Simulation summary

Within r2SCAN meta-GGA, Al6Ru5Co [#71] is found to have an average Bader volume of Co of 15.9 Å^3, an average Bader volume of Ru of 22.0 Å^3 and an average Bader volume of Al of 5.0 Å^3.
Within r2SCAN meta-GGA, BiPbPd2 [#8] is found to have a per-atom electron population of the occupied Bi(6s) states of 1.8, a mean energy of the filled bismuth 6s states measured from the Fermi level of -10.90 eV, a per-atom electron population of the occupied Bi(6p) states of 3.0 and a mean energy of the filled bismuth 6p states measured from the Fermi level of -3.33 eV.